Simulation summary

Compound  Symmetry  Case  Theory  Remark  Result
ruthenium aluminide (RuAl)  Pm-3m, no. 221  under (001)[100] shear, all other stress components relaxed  DFT (r2SCAN)  past the first instability in r2SCAN  strain normal to the shear plane at 17.5% shear strain 1.7 %; strain normal to the shear plane at 21% shear strain 2.2 %; strain normal to the shear plane at 24.5% shear strain 2.5 %; strain normal to the shear plane at 28% shear strain 2.1 %; strain normal to the shear plane at 31.5% shear strain 1.1 %
aluminum nitride (AlN)  P6<sub>3</sub>mc, no. 186  wurtzite, (0001)[1-100] shear, all other stress components relaxed  DFT (r2SCAN)  -  strain normal to the shear plane at 21% shear strain 1.6 %; strain normal to the shear plane at 24.5% shear strain 1.9 %; strain normal to the shear plane at 28% shear strain 2.1 %; strain normal to the shear plane at 31.5% shear strain 2.2 %; strain normal to the shear plane at 35% shear strain 2.3 %
indium(III) phosphide (InP)  F-43m, no. 216  constant hydrostatic P = −2 GPa, (111)[11-2] shear, other σ<sub>ij</sub> relaxed, stress and strain referenced to the state under P alone  DFT (r2SCAN)  -  strain normal to the shear plane at 21% shear strain -0.3 %; strain normal to the shear plane at 24.5% shear strain -0.5 %; strain normal to the shear plane at 28% shear strain -0.7 %; strain normal to the shear plane at 31.5% shear strain -1.0 %; strain normal to the shear plane at 35% shear strain -1.4 %; strain normal to the shear plane at 38.5% shear strain -1.7 %
CoSi2  Fm-3m  fluorite-type structure, under a constant hydrostatic pressure of 4 GPa, in shear on (001) along [110], other stresses relaxed, stress and strain counted from the hydrostatic state  DFT (r2SCAN)  the structure may change to another form before the highest stress; past the first instability in r2SCAN  strain normal to the shear plane at 28% shear strain -1.5 %; strain normal to the shear plane at 31.5% shear strain -0.9 %; strain normal to the shear plane at 35% shear strain -0.2 %; strain normal to the shear plane at 38.5% shear strain 0.5 %; strain normal to the shear plane at 42% shear strain 1.1 %
carbon (C)  Fd-3m, no. 227  biaxial tension, ε<sub>xx</sub> = ε<sub>yy</sub>, σ<sub>zz</sub> = 0, z ⊥ (110)  DFT (r2SCAN)  -  ε<sub>⊥</sub> at biaxial strain ε<sub>∥</sub> = 0.8% -0.1 %; ε<sub>⊥</sub> at biaxial strain ε<sub>∥</sub> = 2% -0.2 %; ε<sub>⊥</sub> at biaxial strain ε<sub>∥</sub> = 4% -0.4 %; ε<sub>⊥</sub> at biaxial strain ε<sub>∥</sub> = 6% -0.5 %; ε<sub>⊥</sub> at biaxial strain ε<sub>∥</sub> = 8% -0.6 %; ε<sub>⊥</sub> at biaxial strain ε<sub>∥</sub> = 10% -0.7 %
nickel monosilicide (NiSi)  Pnma, no. 62  MnP prototype, b < a < c setting, pure shear stress on (010) along [001], other strains free to relax  DFT (r2SCAN)  -  strain normal to the shear plane at 1.4% shear strain 0.0 %; strain normal to the shear plane at 3.5% shear strain 0.2 %; strain normal to the shear plane at 7% shear strain 0.7 %; strain normal to the shear plane at 8.8% shear strain 1.0 %; strain normal to the shear plane at 10.5% shear strain 1.3 %; strain normal to the shear plane at 11.2% shear strain 1.4 %
gallium(III) arsenide (GaAs)  F-43m, no. 216  under (001)[110] shear, all other stress components relaxed  DFT (r2SCAN)  -  strain normal to the shear plane at 1.4% shear strain 0.0 %; strain normal to the shear plane at 3.5% shear strain 0.1 %; strain normal to the shear plane at 7% shear strain 0.5 %; strain normal to the shear plane at 10.5% shear strain 1.1 %; strain normal to the shear plane at 14% shear strain 1.8 %; strain normal to the shear plane at 17.5% shear strain 2.7 %
silicon carbide (SiC)  P6<sub>3</sub>mc, no. 186  4H structure, (10-10)[0001] shear strain applied, other strain components free to relax  DFT (r2SCAN)  -  strain normal to the shear plane at 21% shear strain -1.3 %; strain normal to the shear plane at 24.5% shear strain -1.7 %; strain normal to the shear plane at 28% shear strain -2.0 %; strain normal to the shear plane at 29.8% shear strain -2.0 %
gallium(III) nitride (GaN)  P6<sub>3</sub>mc, no. 186  WZ structure, constant hydrostatic P = 8 GPa, (0001)[1-100] shear loading, other σ<sub>ij</sub> relaxed, stress and strain referenced to the unsheared crystal at P  DFT (r2SCAN)  -  strain normal to the shear plane at 1.4% shear strain 0.0 %; strain normal to the shear plane at 3.5% shear strain 0.0 %; strain normal to the shear plane at 7% shear strain 0.1 %; strain normal to the shear plane at 10.5% shear strain 0.2 %; strain normal to the shear plane at 14% shear strain 0.3 %; strain normal to the shear plane at 17.5% shear strain 0.4 %
aluminum (Al)  Fm-3m, no. 225  under (111)[11-2] shear, all other stress components relaxed  DFT (r2SCAN)  past the first instability in r2SCAN  strain normal to the shear plane at 17.5% shear strain 2.5 %; strain normal to the shear plane at 19% shear strain 2.8 %; strain normal to the shear plane at 21% shear strain 3.3 %; strain normal to the shear plane at 24.5% shear strain 4.0 %
silicon (Si)  Fd-3m, no. 227  under (111)[11-2] shear, all other stress components relaxed  DFT (r2SCAN)  -  strain normal to the shear plane at 1.4% shear strain 0.0 %; strain normal to the shear plane at 3.5% shear strain 0.0 %; strain normal to the shear plane at 7% shear strain 0.1 %; strain normal to the shear plane at 10.5% shear strain 0.1 %; strain normal to the shear plane at 14% shear strain 0.2 %; strain normal to the shear plane at 17.5% shear strain 0.1 %